Computed values

PBE0-D3(BJ)//ωB97X-D3(BJ) predicts that the reactant-complex minimum on the gas-phase potential energy surface for the oxidative addition RhH(CO)₃ + H₂S → RhH₂(SH)(CO)₃ (S = 0) (remark: not checked against measurements) has an enthalpy at 298 K relative to the separated reactants of -32.0 kJ/mol.

r2SCAN ΔSCF on r2SCAN+rVV10 geometries gives an O atom (in CO; bonded to C) of the adsorbed product of the step Ni(CO)4 → Ni(CO)3* + CO* on bare Al(111) (coverage 0.91 per nm²) (remark: not checked against measurements; the product may have lower forms) a core-level O 1s binding-energy shift (relative to O bonded to C in gaseous Ni(CO)4, after adding the adsorbate-free surface's work function) of -3.68 eV, an initial-state part of the O 1s shift (relative to O bonded to C in gaseous Ni(CO)4, after adding the adsorbate-free surface's work function) of -0.12 eV and a final-state (screening) part of the O 1s shift (relative to O bonded to C in gaseous Ni(CO)4, after adding the adsorbate-free surface's work function) of -3.56 eV.

r²SCAN predicts that a vacancy of Zn next to a vacancy of Zn in zinc-blende ZnS (F-43m) (charge -2) (remark: such values missed their lab check, which had only other elements) has an initial-state S 2p binding-energy shift from the perfect crystal (one atom 3.9 Å from the defect's centre) of -1.54 eV, an initial-state Zn 2p binding-energy shift from the perfect crystal (mean over 2 atoms 4.2 Å from the defect's centre) of -0.94 eV, an initial-state Zn 2p binding-energy shift from the perfect crystal (mean over 2 atoms 4.9 Å from the defect's centre) of -0.95 eV, an initial-state Zn 2p binding-energy shift from the perfect crystal (mean over 2 atoms 5.0 Å from the defect's centre) of -0.84 eV, an initial-state Zn 2p binding-energy shift from the perfect crystal (one atom 5.6 Å from the defect's centre) of -0.86 eV and an initial-state Zn 2p binding-energy shift from the perfect crystal (one atom 6.0 Å from the defect's centre) of 0.18 eV.

PBEsol ΔSCF on r2SCAN+rVV10 geometries predicts that an N atom (in a molecule with no bond to the surface; bonded to 2 H and C; accepting an H bond from O, donating 2 H bonds to O) of intact adsorbed (3-aminopropyl)triethoxysilane on α-cristobalite SiO₂(101) surface with 2.4 OSi(CH3)3 and 2.4 OH groups per nm² (adsorbed at a surface density of 0.61 × 10¹⁴ per cm²) (remark: its lab check passed, but had no case like this; one of several forms of this termination) has a core-level N 1s binding energy (from the vacuum level of the adsorbate-free surface, calibrated to one measured line) of 403.91 eV.

PBEsol on HSE06 geometries gives a Mg–S defect pair (MgGa–SO) in monoclinic gallium(III) oxide (charge 0, spin 1/2, on the O site with 3 Ga at a mean 1.91 Å and the Ga site with 6 O at a mean 2.00 Å, about C1 symmetry, nucleus: Ga with 4 O at 1.82 to 1.88 Å, 2.89 Å from the atom with the most spin) (remark: this charge is never the stable one) a quadrupole coupling eQVzz/h of ⁶⁹Ga of 17.2 MHz and a net spin on the atom (in its Voronoi cell) of -0.002 electrons.

HSE06 on r2SCAN geometries gives Si-site Ni in the core of the 90° Si-core Shockley partial in silicon carbide (SiC) (F-43m) (Burgers vector 1/6⟨112⟩, line along ⟨110⟩, glide plane (111), core structure: glide set, with the double-period reconstruction, one defect per 12.3 Å of line) (remark: not checked against measurements) a most stable charge state (at the core, Fermi level at mid-gap) of 0.00 e, a most stable charge state (in the bulk, Fermi level at mid-gap) of -1 e, a transition level above the bulk valence band (+2/0, at the core) of 0.96 eV, a transition level above the bulk valence band (0/-1, at the core) of 1.61 eV, a transition level above the bulk valence band (+2/+1, in the bulk) of 0.06 eV and a transition level above the bulk valence band (+1/0, in the bulk) of 0.50 eV.

r²SCAN predicts that an O atom (bonded to 3 In and 1 Zn; 2.80 Å from the defect) at interstitial H (charge -1; as a hydroxyl; nearest metals Zn at 2.5 Å, Zn at 2.6 Å, Zn at 2.7 Å, In at 2.9 Å and Zn at 3.2 Å) in amorphous ternary oxide containing indium and zinc in a mole ratio of 1 to 1 (remark: not checked against measurements; a learned potential made the glass; it may ionize in a larger cell; metals trap two of the electrons, and in HSE06 such forms are almost never as stable as charge +1; without the cell's charged background, about 0.2 eV higher per unit of positive charge; with the core hole its sign may differ) has an initial-state O 1s binding-energy shift (relative to its element's mean in the defect-free film) of -0.20 eV and an initial-state O 1s binding-energy shift (relative to the same atom without the defect) of -0.06 eV.

r2SCAN+rVV10 predicts that MoSSe bilayer (SMoSe/SeMoS from the bottom) at the half-way registry between AbA BcB and AbA CaC (in-plane lattice strained -4% along both axes, site letters run upward, cations lowercase and anions uppercase) (remark: not checked against measurements) has an energy relative to AbA BcB stacking of 10.81 meV per unit cell and an interlayer spacing between the facing atomic planes of 3.464 Å.

TASK predicts that Ta replacing Hf near the interface of an amorphous HfO₂ layer on amorphous InGaZn₄O₇ (d = 0.8 Å from interface 1 into a-HfO₂, local coordination 5 × O) (remark: one site in one model; shallow levels aren't counted; includes a wider rearrangement of the stack) has a stable charge across the gap of amorphous InGaZn4O7 of 1 e.

r²SCAN gives an O atom (bonded to 1 In and 2 Ga at 1.83 to 2.21 Å) in amorphous In-Ga oxide (In:Ga = 1:1) (defect-free, quenched sample 6) (remark: such values missed their lab check; a learned potential made the glass) a quadrupole coupling C_Q of ¹⁷O of 6.69 MHz and a field-gradient asymmetry η of 0.33.

r2SCAN-D4//rev-vdW-DF2 predicts that solid PbZn(hfac)4 (molecular crystal, P21/c, Z = 8 (primitive cell), ordered model of the disordered structure) (remark: the same calculation in rev-vdW-DF2 missed its lab check on differences between like compounds; the crystal wasn't fully relaxed) has a static sublimation energy (no vibrations) of 178.5 kJ/mol, a sublimation enthalpy at 298 K (estimated as the static energy minus 2RT) of 173.6 kJ/mol and a D4 dispersion part of the static sublimation energy of 101.4 kJ/mol.

HSE06 on r2SCAN geometries predicts that a Zn atom (bonded to 6 O; to 4 O without the defect; 3.74 Å from the defect) at an O vacancy with one H 3.2 Å away (charge -1; as H on metal; the missing O was bonded to 4 Zn; the metals nearest to the vacant site are Zn at 1.5 Å, Zn at 1.6 Å, Zn at 2.0 Å, Zn at 2.7 Å and Zn at 3.2 Å) in amorphous In-Zn oxide (In:Zn = 1:3) (remark: such values missed their lab check; a learned potential made the glass; it may ionize in a larger cell; metals trap two of the electrons, and in HSE06 such forms are almost never as stable as charge +1) has a quadrupole coupling C_Q of ⁶⁷Zn of -4.4 MHz.

r2SCAN on HSE06 geometries predicts that an Y–Zr defect pair (YHf–ZrHf) in monoclinic hafnia (P2₁/c) (charge +1, spin 1, about C1 symmetry, nucleus: O with 3 Hf at 2.08 to 2.36 Å and 1 O at 2.27 Å, 2.67 Å from the atom with the most spin) has a quadrupole coupling eQVzz/h of ¹⁷O of -6.17 MHz and a net spin on the atom (in its Voronoi cell) of 0.493 electrons.

r2SCAN+rVV10 gives the band of the Si-H stretch of SiH bonded to Ge and two Si (one mode per cell) at the reacting site after the step Ge2H6(g) → Ge2H5* + H* (at the two atoms of one dimer (bare Si and bare Ge)) on bare silicon (001) surface with a 2×1 reconstruction (A_cell = 2.4 nm²) (remark: the product may have lower forms) a harmonic wavenumber of 2155 cm-1, an anharmonic wavenumber (Morse estimate) of 2075 cm-1 and a harmonic wavenumber with D in place of H of 1550 cm-1.

r²SCAN predicts that Au incorporated on the Zr sublattice (AuZr) in monoclinic zirconium dioxide (P2₁/c) (net charge +1 e) (remark: such values missed their lab check) has an initial-state O 1s binding-energy shift from the perfect crystal (one atom 2.0 Å from the defect's centre, the 4th highest in value of 4 sorts there) of 1.03 eV, an initial-state O 1s binding-energy shift from the perfect crystal (one atom 2.0 Å from the defect's centre, the 3rd highest in value of 4 sorts there) of 1.19 eV, an initial-state O 1s binding-energy shift from the perfect crystal (one atom 2.0 Å from the defect's centre, the 2nd highest in value of 4 sorts there) of 1.30 eV, an initial-state O 1s binding-energy shift from the perfect crystal (one atom 2.0 Å from the defect's centre, the highest in value of 4 sorts there) of 1.54 eV, an initial-state O 1s binding-energy shift from the perfect crystal (one atom 2.1 Å from the defect's centre, the lower in value of 2 sorts there) of 0.83 eV and an initial-state O 1s binding-energy shift from the perfect crystal (one atom 2.1 Å from the defect's centre, the higher in value of 2 sorts there) of 0.98 eV.

optB86b-vdW predicts that a parallel bilayer of CdI₂-type ZnBr₂ on SnS₂ in AbC AbC stacking (atomic planes listed from the bottom, A/B/C for anions, layers strained to share one in-plane unit cell) (remark: not checked against measurements) has a valence band maximum relative to the vacuum above of -6.820 eV and a conduction band minimum relative to the vacuum above of -5.282 eV.

CCSD(T)//ωB97X-D3(BJ) predicts that the gas-phase dissociative electron attachment e⁻ + ScCl3(NHMe2) → ScCl2(NHMe2)⁻ + Cl (remark: not checked against measurements; a ground state's spin is unsure) has a thermochemical threshold energy at 0 K of 5.21 eV.

r2SCAN+rVV10 predicts that the band of the Si-H stretch of SiH2 bonded to N and O (the lower in wavenumber of 2 such; one mode per cell) at the reacting site before the step O-H* + O-SiH2(NHtBu)* → (O)2SiH2* + tBuNH2 (earlier: SiH2(NHtBu)2 binds at O-H and loses NHtBu as tBuNH2) on amorphous InGaZnO₄ surface carrying 6.9 × 10¹⁴ OH/cm² (A_cell = 1.2 nm²) (remark: not checked against measurements; one small patch, and a learned potential made the glass) has an infrared intensity (per cell, field normal to the surface) of 34 km/mol.

r²SCAN gives the Cu-N pair (Cu on Ru's site and interstitial N) in RuAl (Pm-3m) (CsCl type structure, 108-site supercell, 3.72 Å apart, sharing 1 host neighbour, N beside 2 Al and 4 Ru) a shortest N-Al distance of 1.82 Å.

HISS gives an O vacancy near the o-HfO₂(100)/a-SiO₂ interface (distance into orthorhombic HfO₂ from interface 2: 1.8 Å, site with 3 Hf bonds) (remark: one site in one model; not converged with the cell's size; the same calculation in HSE06 missed its lab check) a transition level above valence band of orthorhombic HfO2 (+2/+1) of 4.55 eV, a transition level above valence band of orthorhombic HfO2 (+1/0) of 4.69 eV and a transition level above valence band of orthorhombic HfO2 (0/-2) of 5.92 eV.

harmonic transition-state theory on rev-vdW-DF2 gives β-H elimination from adsorbed CpRu(CO)2(C2H5) to CpRu(CO)2(C2H4)* + H* on Ru(10-15) precovered with 8.9 CO/nm² (lateral cell area: 1.69 nm²) (remark: this method missed its lab check on clean surfaces' barriers; may be too fast, as any rise to the separated fragments isn't counted) a log10 of the forward rate constant in s⁻¹ (200 °C) of 3.6, a log10 of the forward rate constant in s⁻¹ (300 °C) of 5.2 and a log10 of the forward rate constant in s⁻¹ (400 °C) of 6.3.

rev-vdW-DF2 gives an ordered monolayer of the sulfonic acid C10H5F17O3S (R-SO3H → RSO3* + ½ H2, R = 1H,1H,2H,2H-perfluorodecyl) on (111) face of bare silver (areal density 2.78 nm⁻², 1-molecule supercell) a number of gauche bonds in the tails of 0 per cell, a mean number of bonds to the surface of 3 per molecule and a mean bond length from the molecule's O to the surface's Ag of 2.37 Å.

PBEsol predicts that the band of the Ir-H stretch of IrH bonded to 9 Ir (one mode per cell) at the reacting site before the step Br* + H* → HBr (earlier: HBr dissociates at a bond to H) on bare Ir(111) (1.0 nm² cell) has a mean length of the stretching bonds of 1.600 Å.

PBEsol ΔSCF on r2SCAN+rVV10 geometries gives a Ga atom (in CH3Ga; bonded to C, and to 3 Ta of the surface) of reacted GaMe3 (split into CH3Ga (on Ta) and 2 × CH3 (on Ta)) on clean (110) surface of tantalum (adsorbed at a surface density of 0.81 × 10¹⁴ per cm²) (remark: its lab check passed, but had no case like this; its calibration, in a metal, may not carry over; other products may be lower) a core-level Ga 2p3/2 binding energy (from the Fermi level, calibrated to one measured line) of 1116.02 eV.

r²SCAN gives the metal atom (of those within 4 Å) whose 1s level changes most at interstitial H (charge +1) in amorphous In-Zn oxide (In:Zn = 2:1) (remark: such values missed their lab check; a learned potential made the glass; some sites aren't minima in HSE06; some sites include a lasting rearrangement of the glass) a size of the quadrupole coupling C_Q of ⁶⁷Zn (mean over 14 sites where that is Zn) of 26.2 MHz, a size of the quadrupole coupling C_Q of ⁶⁷Zn (lowest of 14 sites where that is Zn) of 11.7 MHz, a size of the quadrupole coupling C_Q of ⁶⁷Zn (highest of 14 sites where that is Zn) of 49.2 MHz, a scatter (1σ) of the size of the quadrupole coupling C_Q of ⁶⁷Zn (over 14 sites where that is Zn) of 10.4 MHz, a size of the quadrupole coupling C_Q of ⁶⁷Zn (mean over the 9 sites where it's bonded to 4 O) of 26.3 MHz and a size of the quadrupole coupling C_Q of ⁶⁷Zn (mean over the 4 sites where it's bonded to 5 O) of 20.3 MHz.

r²SCAN gives a H interstitial defect (Hᵢ) in cubic boron arsenide (charge +1, Cs symmetry, local vibrational mode: the 3rd highest of 3, in a phonon gap) (remark: less sure, as it changed much with one k-point) a share of the mode's kinetic energy (on a B 1.26 Å from the defect's H) of 0.50, a share of the mode's kinetic energy (on the defect's H) of 0.21, a share of the mode's kinetic energy (on a nearby As, the higher in share of 2 such) of 0.09, a share of the mode's kinetic energy (on a nearby As, the lower in share of 2 such) of 0.09, a share of the mode's kinetic energy (on an As 1.60 Å from the defect's H) of 0.02 and an angle of the motion from a ⟨111⟩ direction (for the defect's H) of 26 degrees.

r2SCAN+rVV10 predicts that trisilylamine adsorbed on bare bixbyite In2O3(111) (molecularly adsorbed at 0.56 per nm²) (remark: not checked against measurements; at best metastable, as a reacted form is lower in r2SCAN+rVV10) has an adsorption energy (negative if bound) of -1.42 eV.

r²SCAN gives Cu at the Σ11 (113)[1-10] STGB in bcc Mo (solute swapped for a Mo atom 1.5 Å from the plane of the boundary, one per 0.99 nm² of boundary area) (remark: this method missed its lab check) a segregation energy from a substitutional site in bulk Mo (negative if bound) of -0.75 eV.

harmonic transition-state theory on optB88-vdW//rev-vdW-DF2 predicts that the reaction Ta(NH2)Cp(CO)3* → Ta(NH2)Cp(CO)2* + CO* on N-terminated ε-TaN(10-11) (remark: the same calculation in rev-vdW-DF2 missed its lab check on barriers; no saddle was found on the path) has a log10 of the forward rate constant in s⁻¹ (200 °C) of 12.8, a log10 of the forward rate constant in s⁻¹ (300 °C) of 13.1, a log10 of the forward rate constant in s⁻¹ (400 °C) of 13.1 and a log10 of the backward rate constant in s⁻¹ (300 °C, per site at unit coverages) of -0.4.

r2SCAN+rVV10 predicts that N₂H₄* on bixbyite Y₂O₃(111) fluorinated with 3.1 bridging F per nm² (molecularly adsorbed at 0.52 per nm²) has a deformation energy of the surface of 0.14 eV, a deformation energy of the adsorbate of 0.07 eV, an interaction energy of the deformed adsorbate and surface of -1.63 eV, a nonlocal dispersion term of the adsorption energy of -0.21 eV, a zero-point energy change on adsorption of 0.08 eV and a highest harmonic wavenumber of the adsorbate of 3521 cm-1.

r²SCAN gives an O atom (bonded to 3 In; 3.05 Å from the defect) at an O vacancy (charge +2; the missing O was bonded to 3 In and 1 Ga; nearest metals In at 2.2 Å, Ga at 2.2 Å, In at 2.3 Å, In at 2.5 Å and In at 3.3 Å) in amorphous ternary oxide containing indium and gallium in a mole ratio of 3 to 1 (remark: such values missed their lab check; a learned potential made the glass; the structure isn't a minimum in HSE06) a quadrupole coupling C_Q of ¹⁷O of 4.10 MHz and a field-gradient asymmetry η of 0.83.

HSE06 ΔSCF on r2SCAN+rVV10 geometries gives an O atom (in Cl2MoO2; bonded to Mo) of reacted MoO2Cl2 (turned into Cl2FMoO2 (with F from the slab, on F and Ga)) on GaN(10-10), with one F on each top Ga and one H on each top N (adsorbed at a surface density of 1.01 × 10¹⁴ per cm²) (remark: not checked against measurements; other products may be lower) a core-level O 1s binding-energy shift (relative to O bonded to Mo in gaseous MoO2Cl2) of -0.69 eV.